Calculated properties

rev-vdW-DF2 run on elementary step AlHCl₂* → AlHCl* + Cl* at the Al/Ru-terminated (110) surface of RuAl finished: Al-Cl distance in the transition state (breaking bond) = 2.64 Å, magnitude of the transition state's imaginary frequency (rigid slab) = 54 cm-1, net Bader charge on the adsorbate in the transition state = 0.12 e, zero-point correction to the forward barrier = -0.02 eV